DFT results

Calculations on zinc-blende beryllium sulphide with PET-OMat-S (machine-learned potential) yield a formation energy of -1.08 eV per atom. Measurements on it find a formation enthalpy of -56 kcal/mol (zincblende, 298.15 K, solution calorimetry).
Calculations on PbCoFeCr in F-43m with HSE06 (remark: doubtful: it includes the strain energy of another functional's geometry) yield a formation energy of 0.44 eV per atom.
With TPSS, we obtain for FrRbAg2Te2 in P-3m1 a formation energy of -0.60 eV per atom.
Calculations on ReZrS2Te2 in P3m1 with SCAN+rVV10 yield a formation energy of -0.59 eV per atom.
Calculations on IrLa2Ba in R3m with r²SCAN yield a formation energy of -0.50 eV per atom.
Calculations on NaHHfF6 in P1 with PBEsol yield a formation energy of -3.06 eV per atom.
With r²SCAN, we obtain for W2VS4 in C2/m a formation energy of -0.83 eV per atom.
Calculations on InIr2Ta in I4/mmm with OFR2 yield a formation energy of -0.42 eV per atom.
Calculations on Ni2Ag2AsP in P4mm with PET-OMat-S (machine-learned potential) yield a formation energy of -0.09 eV per atom.
Calculations on ZnSrBaSb2 in Cmc21 with PBEsol yield a formation energy of -0.86 eV per atom.
Calculations on Ta2Nb2Ru in I4/mmm with MACE-MPA-0 (machine-learned potential) yield a formation energy of -0.24 eV per atom.
With PET-OMat-S (machine-learned potential), we obtain for BeZnSnPbAs4 in I-4 a formation energy of -0.11 eV per atom.